According to DD-PBE0 on HSE06 geometries, C on O's site in MgO (space group Fm-3m) (charge +2, spin 1, about C2v symmetry, nucleus: Mg with 6 O at 2.02 to 2.38 Å, 3.18 Å from the atom with the most spin, mean of 2 alike) (remark: this charge is never the stable one) has a ²⁵Mg NQCC of 7.03 MHz and a N↑ − N↓ in the atom's Voronoi cell of 0.006 electrons.